{"formula": "Ge3N8Sn3", "sg": "No. 166", "case": "neutral tin vacancy, 28-atom host supercell", "xc": "DFT (PBEsol)", "maximum spin magnetic moment on a single atom [Bohr magnetons]": 0.227}
{"formula": "Mo2SSe3", "sg": "No. 156", "case": "iron substituting for molybdenum (next to 6 Se), 1 of 8 replaced", "xc": "PBE0", "maximum spin magnetic moment on a single atom [Bohr magnetons]": 3.052}
{"formula": "CrF6KRb", "sg": "No. 216", "xc": "hybrid DFT (HSE06)", "maximum spin magnetic moment on a single atom [Bohr magnetons]": 2.062}
{"formula": "Ba2F2BrCl", "sg": "P4mm", "case": "Se substituting for Cl, 1 in 4", "xc": "DFT (PBEsol)", "remark": "doubtful", "maximum spin magnetic moment on a single atom [Bohr magnetons]": 0.340}